1. InAsO4 (Cmcm), neutral vacant As site, 36-atom cell, from the pure elements: PBEsol+D3 (remark: doubtful: it includes the strain energy of another functional's geometry) defect formation energy 6.59 eV
2. K4Si2AsP3 (Cm): DFT (r2SCAN) mass density 2.275 g/cm3, average nearest-neighbour interatomic distance 2.706 Å, unit-cell edge length a 14.71 Å, lattice parameter b 6.156 Å, lattice constant c 6.906 Å, angle between the a and c axes of the conventional cell 117.3 °
3. tantalum palladium selenide Ta2PdSe6 (C2/m), substitutional Nb on the Ta site, 1 in 6: SevenNet-0 (machine-learned potential) (remark: doubtful: it includes the strain energy of another functional's geometry) ΔE_sub 0.02 eV
4. hafnium nitride Hf3N (R-3c), substitutional Ti on the Hf site, 1 in 24: DFT (LDA) (remark: doubtful: it includes the strain energy of another functional's geometry) ΔE_sub 0.16 eV
5. KCdSbCl6 (P312): MACE-MPA-0 (machine-learned potential) frequency of the lowest Γ-point optical mode (negative values denote imaginary frequencies) 28.79 cm⁻¹
6. Ge9Si5 (Cm), substitutional P on the Si site (site 2 of 5), 1 in 15: r2SCAN+SOC (remark: doubtful: it includes the strain energy of another functional's geometry) ΔE_sub 0.70 eV
7. SrNi4In2 intermetallic (I4/mcm), (101) surface plane, 8.3 Å film: mBEEF workfunction 3.52 eV
8. Ti4Ir3 intermetallic (P63/m), (0001) surface plane, 11.0 Å film: DFT-PBEsol workfunction 4.36 eV
9. Ir2Rh3 (P21/m), (010) surface, 3.8 Å film: DFT-PBEsol DOS within ~0.2 eV of EF 2.026 states/eV per atom
10. Hf2TiSiC4 (P3m1), substitutional In on the Ti site, 1 in 4: hybrid DFT (HSE06) calculated max. energy gap near EF 1.123 eV, calculated occupied-unoccupied gap 0.000 eV, total spin magnetic moment of the cell 1 μB, maximum atom-resolved spin moment 0.163 μB
11. D022 TiAl3: r2SCAN-L DOS within ~0.4 eV of EF 0.449 states/eV per atom
12. iron cobalt germanide Fe2Co3Ge (P-3m1), (10-10) surface plane, 10.3 Å film: DFT-PBEsol calculated band gap Eg 0.00 eV
13. cesium manganese iodide Cs3MnI5 (I4/mcm), substitutional Na on the Cs site (10-fold site), 1 in 12: DFT-PBEsol total spin magnetic moment of the cell 20 μB, maximum atom-resolved spin moment 4.316 μB
14. In2Ga3AsSb4 (Cm), neutral antisite Ga on the In sublattice (next to 3 As and 1 Sb), 30-atom cell, from the pure elements: DFT (LDA) (remark: doubtful: it includes the strain energy of another functional's geometry) defect formation energy 0.16 eV
15. Ti3Ir2CuGaAl2(010) slab (Amm2), 18.6 Å film: r2SCAN+SOC DOS within ~0.2 eV of EF 0.522 states/eV per atom
16. SrBiSe2F, substitutional Si on the Bi site in a sheet, 1 in 4: HISS (remark: doubtful) total spin magnetic moment of the cell 0.500 μB, maximum atom-resolved spin moment 0.142 μB
17. BiSb3SeTe5 (Cm): PET-OMAD-S+D3(BJ) (machine-learned potential) formation energy from the elements -0.16 eV atom⁻¹
18. zirconium niobium carbide ZrNb2C3 (Immm): DFT-PBEsol average volume per atom 11.5 Å^3/atom
19. calcium lanthanum silver telluride CaLaAgTe3 (P21/m), (110) surface plane, 7.7 Å film: DFT-PBEsol surface energy per unit area 0.56 J/m2
20. In4Ga4P3As5 (P3m1), substitutional Al on the Ga site (site 3 of 4), 1 in 12: DFT (r2SCAN) unit-cell edge length a 4.092 Å, lattice constant c 27.12 Å, mean distance between the dopant and its 4 nearest neighbours 2.480 Å, relative change in volume per atom 0.004 %
21. scandium hafnium tantalum oxide ScHfTaO6 (P42nm): MACE-MPA-0 (machine-learned potential) polycrystalline shear modulus in the Voigt-Reuss-Hill approximation 97.13 GPa, Hill-averaged Young's modulus 251.0 GPa, second-order elastic constant C11 257.1 GPa, second-order elastic constant C12 175.1 GPa, second-order elastic constant C13 134.7 GPa, second-order elastic constant C33 431.3 GPa
22. Mg2Ni3Si Laves phase, neutral antisite Ni on the Si sublattice, 24-atom cell, from the pure elements: hybrid DFT (HSE06) (remark: doubtful: it includes the strain energy of another functional's geometry) defect formation energy 2.42 eV
23. calcium tin oxide Ca3Sn2O7 (Cmc21), substitutional S on the O site (next to 2 Ca and 2 Sn), 1 in 14: DFT-PBEsol ΔE_sub 3.18 eV
24. B2 TiRu (Pm-3m), Nb substituting for Ti, 1 in 16: r2SCAN+D3(BJ) (remark: doubtful) ΔE_sub 1.04 eV
25. MgSc2Co intermetallic (P4/mmm), (110) surface plane, 8.8 Å film: DFT (LDA) magnetic moment per atom 0.00 μB/atom
26. Cd2Ge2P3As (C2): GAM effective mass of electrons 0.07 m_e
27. Ge2STe (P21/m): DFT (r2SCAN) calculated lowest direct bandgap 0.881 eV
28. manganese titanium sulfide Mn2TiS4 (Cm): DFT (r2SCAN) magnetic moment per atom 1.42 μB/atom
29. LiGeBiTe3 (P3m1): PET-OMat-S (machine-learned potential) second-order elastic constant C44 14.89 GPa, Poisson's ratio (Hill) 0.266, longitudinal sound velocity vl (polycrystalline) 2.862 km/s, polycrystalline transverse sound velocity 1.615 km/s, Debye temperature derived from elastic moduli 173.4 K
30. nickel zinc oxide Ni4ZnO5, (001) thin film, about 7 Å thick ({110} on the underlying cubic axes): TM (remark: not the ground state; doubtful) workfunction 4.37 eV
31. AgPb2ClBr4 (C2/m): DFT (r2SCAN) effective mass of electrons 0.41 m_e
32. scandium titanium platinum nitride ScTi2PtN (I4/mcm), (100) surface plane, 8.5 Å film: GAM DOS within ~0.2 eV of EF 0.852 states/eV per atom